First-principles data

r2SCAN meta-GGA predicts that the glaserite-type Cs1.5Na0.5MoO4(0001) surface (terminated by a half-occupied layer of Na, with Cs beneath) has an energy of occupied surface states above the valence band maximum of 0.14 eV and a mean tensile surface stress (τ11 + τ22)/2 of -0.6 N/m.

r2SCAN with HSE06 band edges predicts that O vacancy in BaTa2V2O11 (R-3m) (site 9d at 0.5 0 0.5) (remark: further charges may be stable; By its imaginary polar vibration the perfect crystal would distort at 0 K, and these numbers are for the undistorted form) has a FWHM at 300 K of the luminescence from hole capture by a centre of charge +1 of 0.80 eV.

HSE06 hybrid DFT predicts that the monoclinic Mg2ZnS3(33-1) surface (Cc, no. 9) (Mg2ZnS3-terminated, with Mg2ZnS3 beneath, from the bulk band edges) has an IP of 7.07 eV.

r2SCAN with HSE06 band edges predicts that a K substitutional on Ba in cubic Ba2TiSnO6 (Fm-3m, no. 225) (in the growth that favours it most) (remark: further charges may be stable) has a ΔHf (EF = E_VBM + Eg/2) of -0.11 eV.

r2SCAN with HSE06 band edges predicts that a S vacancy in triclinic Na2Ba2UO2S4 (P-1, no. 2) (site 2i at 0.32 0.66 0.82) (remark: further charges may be stable) has a number of unpaired electrons per defect of charge +2 of 0.00 and a number of unpaired electrons per defect of charge +1 of 1.

r2SCAN meta-GGA predicts that the (100) surface of ZnBeSe2 (Pmc21) (ending in BeSe over ZnSe, from the bulk band edges) has an E_vac − E_CBM of 3.01 eV.

r2SCAN with HSE06 band edges gives a Mg substitutional on La in orthorhombic LaGaOS2 (Pbcm, no. 57) (in the growth that favours it most) a defect formation energy at the valence band maximum (q = +1) of 0.98 eV and a defect formation energy at the valence band maximum (q = -1) of 2.60 eV.

r2SCAN with HSE06 band edges predicts that a La substitutional on Ca in triclinic Ca2Mg(PO4)2·2H2O (P-1, no. 2) (in the growth that favours it most) (remark: further charges may be stable) has a ΔHf (EF = E_VBM + Eg/2) of 1.29 eV.

r2SCAN meta-GGA gives the P-La pair (P_Si–La_Zr) in zircon-type ZrSiO4 a pairing energy (La_Zr⁰ + P_Si⁺ -> (La_Zr–P_Si)⁺, positive if bound) of 0.25 eV, a pairing energy (La_Zr⁻ + P_Si⁺ -> (La_Zr–P_Si)⁰, positive if bound) of 0.48 eV and a pairing energy (La_Zr⁻ + P_Si⁻ -> (La_Zr–P_Si)²⁻, positive if bound) of 0.10 eV.

r2SCAN+rVV10 gives tetragonal HfNb2Te2 (I4/mmm, no. 139) a total DOS at the Fermi energy calculated with SOC of 0.59 per eV per atom.

r2SCAN with HSE06 band edges gives an O vacancy in triclinic aluminum orthovanadate (P-1, no. 2) (site 2i at 0.16 0.37 0.67, in the growth that favours it most) (remark: further charges may be stable) a ΔHf (EF = E_VBM + Eg/2) of 2.77 eV.

r2SCAN+rVV10 with HSE06 band edges gives a Se vacancy in tetragonal AgMg2AlSe4 (I-42m, no. 121) a (2+/0) level relative to the valence band maximum of 0.96 eV, a (2+/0) level's depth below the conduction band minimum of 1.94 eV, a (0/-) level relative to the valence band maximum of 2.79 eV and a (0/-) level's depth below the conduction band minimum of 0.12 eV.